First-principles data

formula	system	functional	remark	result
H interstitial in the interfacial region of amorphous Al$_2$O$_3$ on the ($\bar{2}$01) surface of β-Ga$_2$O$_3$	4.3 Å into the β-Ga2O3 from interface 1, bonded to 1 O at charge +1, bonded to 2 Ga at charge -1	TASK	one site in one model; the same calculation in HSE06 missed its lab check	(+1/-1) charge transition level above the VBM of β-Ga$_2$O$_3$ 3.77 eV
C on O's site with added H near the interface of amorphous SiO2 on β-Ga2O3(-201)	depth 3.2 Å in β-Ga$_2$O$_3$ (from interface 1)	r²SCAN	one site in one model; the passivant doesn't stay bonded at the defect; includes a wider rearrangement of the stack; an unsure charge correction; its depth differs with its charge; the same calculation in HSE06 missed its lab check	(+7/-1) charge transition level above the VBM of β-Ga$_2$O$_3$ 1.94 eV